Calculations on the point defect B_Se in As2Se3 (C2/m) (Wyckoff position 4i, 3-fold coordinated by As, average bond length 2.64 Å) with DD-RSH-CAM (remark: a charge may not be stable; a lower state may be missing; this method missed its lab check) yield a (+/3+) level relative to the valence band maximum of 0.21 eV, a (+/3+) level's depth below the conduction band minimum of 0.72 eV, a (3−/+) level relative to the valence band maximum of 0.79 eV and a (3−/+) level's depth below the conduction band minimum of 0.15 eV.